Computed values

intermediate of the gas-phase protolysis Rh(hfac)(CO)2 + N2H4 → Rh(NH2NH)(CO)2 + Hhfac, singlet, whose only reacting bonds are the old H-N and the new Rh-N; Hhfac: hexafluoroacetylacetone (enol), hfac: hexafluoroacetylacetonate by PW6B95-D3(BJ)//ωB97X-D3(BJ) (remark: not checked against measurements) => ΔH_298 with respect to the isolated reactants 10.0 kJ mol⁻¹
(La, V):HfO$_{2}$, antipolar orthorhombic Pbca, La/(all cations) = 6.25%, V/(all cations) = 6.25%, cell and ions relaxed to zero stress, single Hf$_{28}$La$_{2}$V$_{2}$O$_{64}$ SQS cell by GGA-PBEsol (remark: not checked against measurements) => calculated bandgap (counting any defect levels) 1.60 eV
interstitially incorporated O close to where the SiO$_{2}$ film meets the Si(001) substrate in model 3, d = 2.4 Å from interface 1 into the a-SiO$_{2}$, q = 0: bonded to 2 Si, q = -2: bonded to 2 Si, Fermi level at the valence-band maximum of Si, relative to O$_{2}$ molecules by HISS (remark: one site in one model; the defect moves or rebonds away from this site; its depth differs with its charge; not checked against measurements) => defect formation energy E$_{f}$ for q = -1 1.80 eV
Mg diffusion along the (11$\bar{2}$1)[1$\bar{1}$00] symmetric tilt grain boundary in hcp Ru by r²SCAN (remark: this method missed its lab check) => ΔE$_{sub}$ of Mg relative to the most stable Mg state there 0.00 eV, relative energy of the substitutional Mg–vacancy pair on Ru sites, referenced to the most stable Mg state there 1.61 eV
P in place of Hf at the 180° domain wall on (010) in polar orthorhombic (Pca21) Hf0.5Zr0.5O2, with the tetragonal pattern reversed and the polar layers in register, which is locally Pbca, cations ordered in planes that alternate along c, charge +1, defect at (0, 0, 0) of the non-polar parent's cell, one defect per 53 Å² of wall by LDA on r²SCAN+rVV10 geometries (remark: not checked against measurements; the defect partly reverses its neighbours; uncorrected for its images' field, which can attract the wall) => binding energy between defect and domain wall, E$_{b}$ > 0 for attraction -0.037 eV, absolute energy difference between the two domains 0.000 eV
second transition structure for Br$_{2}$ oxidation of the In-Sb bond in water, InCl$_{2}$(H$_{2}$O)-SbH$_{2}$ cluster representing InSb, 3 further explicit waters, etchant at 1 mol/L, multistep oxidation; at this point: In-Sb breaks by ωB97M-V/SMD//B3LYP-D4 (remark: the vibrations don't confirm a saddle) => In-Sb Wiberg bond order (bond to the leaving group) 0.30, IAO charge on the central In atom 1.27 e, charge of the departing Sb atom in the intrinsic atomic orbital basis 0.70 e
interstitial O near the a-HfO$_{2}$/a-InGaZn$_{4}$O$_{7}$ interface, 0.5 Å deep in the amorphous InGaZn$_{4}$O$_{7}$ measured from interface #1, number of bonds: 2 to O for charge +2 e, 2 to Hf and 1 to Zn for charge -2 e by TASK (remark: one site in one model; one charge is only metastable; the glass itself may hold the carrier; the defect moves or rebonds away from this site; its depth differs with its charge; the same calculation in HSE06 missed its lab check) => trap energy E$_{T}$ − E$_{V}$ for the +1/0 transition, with respect to the a-InGaZn$_{4}$O$_{7}$ valence band -0.28 eV
gas-phase dissociative ionization e⁻ + CoCp(C4H6) → CoCp⁺ + 1,3-C4H6 + 2 e⁻, ligand: butadiene by ωB97M-V//ωB97X-D3(BJ) (remark: not checked against measurements) => thermochemical threshold at 0 K 8.89 eV
La$_{2}$O$_{3}$(0001) (hexagonal, hydroxylated, 10.0 OH/nm²), band of the symmetric La-O stretch of OH bonded to Hf and two La (mixed with the skeletal bend at Hf bonded to three Cl and three O; one mode per cell) at the reacting site after the step O-H* + HfCl4 → O-HfCl3* + HCl, computational cell 1.2 nm² in area by r²SCAN+rVV10 (remark: such values missed their lab check in r2SCAN+rVV10; one of several forms of this termination; the product may have lower forms; less sure, as it couples to atoms that were held) => harmonic frequency 308 cm-1, ν̃_harm with H replaced by ²H 299 cm-1
B1 PbSe, C-on-Pb substitution (CPb) by DD-RSH-CAM (remark: a lower state may be missing; a further charge may be stable; this method missed its lab check) => lowest stable charge state 0.00 e
an O vacancy in amorphous In-Ga-Zn oxide (In:Ga:Zn = 2:1:3), mean over sites by HSE06 (relaxed in HSE06) + transition-state theory with r²SCAN prefactors (remark: a learned potential made the glass; not checked against measurements; leaves out hops that are too fast for the theory, which lowers the mean) => lg(k/s⁻¹) of lowest-barrier vacancy hopping at 400 °C in charge state +2 8.1
cubic In$_{2}$O$_{3}$, complex formed by a Ti-on-In substitution and a C-on-O substitution (TiIn–CO), charge state +1, C1 symmetry by r²SCAN => bond length r(C–O) in the defect centre 1.514 Å, total spin magnetic moment 0 μB